When TaNbS in P4/nmm is calculated with DFT-LDA, the V/N is 16.1 Å3/atom.
We ran r2SCAN+rVV10 on ordered Na₀.₅Li₀.₅In in #123 and found that its V/N is 22.9 Å3/atom.
We ran r2SCAN meta-GGA on LuOI in #129 and found that its conduction-band effective mass is 2.01 m0.
When thortveitite-type Lu₂Si₂O₇ is calculated with r2SCAN meta-GGA, the conduction-band effective mass is 0.49 m0.
When Cs₂Ge₂IBr₅ in #6 is calculated with r2SCAN+rVV10, the formation energy per atom is -1.18 eV atom⁻¹.
We ran r2SCAN meta-GGA on Na₄BaSbP in #160 and found that its density is 3.18 g/cm³, its decomposition energy (negative if stable) is 50 meV atom⁻¹ and its cohesive energy of the solid is 2.45 eV atom⁻¹.
We ran r2SCAN+rVV10 on Y₃Ge₃Br₂ in #12 and found that its V/N is 23.6 Å3/atom.
When LaYIO6Cl in P2/c is calculated with r2SCAN meta-GGA, the density is 5.24 g/cm³ and the cohesive energy of the solid is 4.92 eV atom⁻¹.
When Cs₂PdBr₆ in #139 is calculated with r2SCAN+rVV10, the net magnetic moment μ is 0.00 Bohr magnetons per atom.
When C16 Zr₂Ni is calculated with r2SCAN meta-GGA, the density is 7.29 g/cm³, the decomposition energy (negative if stable) is -1 meV atom⁻¹, the cohesive energy of the solid is 5.65 eV atom⁻¹ and the total DOS at the Fermi energy is 0.94 per eV per atom. In the lab, it shows a density of 7.234 g/cm³ (single crystal, 293 K).
We ran r2SCAN meta-GGA on LiMgIn₂ in #139 and found that its formation energy per atom is -0.25 eV atom⁻¹.
When NaTe2O6 in C2/m is calculated with r2SCAN, of the electrons alone, at long wavelengths, the index of refraction is 2.268 and the linear birefringence is 0.311.
When NbSiO₃(PO₄) in #4 is calculated with r2SCAN, of the electrons alone, at long wavelengths, the index of refraction is 1.700 and the linear birefringence is 0.012.
We ran r2SCAN meta-GGA on Ba₅Ca₃Nb₉O₂₇ in #146 and found that its density is 5.76 g/cm³, its decomposition energy (negative if stable) is 47 meV atom⁻¹, its cohesive energy of the solid is 6.51 eV atom⁻¹ and its total DOS at the Fermi energy is 0.23 per eV per atom.
When Li₃YBr₄Cl₂ in #5 is calculated with r2SCAN+rVV10, the net magnetic moment μ is 0.00 Bohr magnetons per atom.
When RbAl₃Te₅ in #8 is calculated with r2SCAN+rVV10, the V/N is 35.3 Å3/atom.
We ran HSE06 hybrid DFT on LiAl(SeO₃)₂ in #143 and found that its computed band gap is 6.56 eV.
When SrLaScO₄ in #63 is calculated with r2SCAN meta-GGA, the net magnetic moment μ is 0.00 Bohr magnetons per atom.
We ran r2SCAN meta-GGA on 1T-ZrSe₂ in #164 and found that its computed band gap is 0.76 eV. As measured, ZrSe2 (P-3m1) has a band gap of 1.1 eV (1T).
We ran HSE06+D3 on In₃AsSe₃ in #156 and found that its computed band gap is 0.97 eV.
We ran r2SCAN meta-GGA on Fr₂PoO₃ in #62 and found that its density is 6.57 g/cm³ and its decomposition energy (negative if stable) is 24 meV atom⁻¹.
When CaAgP in P-62m is calculated with PBEsol, fully quasi-harmonic, the average linear CTE at 300 K from full quasi-harmonic PBEsol calculations is 18.8 10⁻⁶/K.
When CaIn₂Te₃ in #71 is calculated with r2SCAN+rVV10, the V/N is 30.9 Å3/atom.
We ran r2SCANh on Ba₂NH in #164 and found that its computed E_g (direct) is 2.40 eV and its density is 5.22 g/cm³.